DFT results

At the PBEsol on HSE06 geometries level, Tc on Ga's site in wurtzite GaN (P63mc) (charge +1, spin 1/2, about Cs symmetry, nucleus: Ga with 4 N at 1.93 to 1.99 Å, 3.21 Å from the atom with the most spin, mean of 2 alike) (remark: the isotropic part lacks core polarization) shows a gallium-69 contact hyperfine constant of 90.7 MHz and a b(⁶⁹Ga) (axial hf term, A∥ = a + 2b) of 6.10 MHz.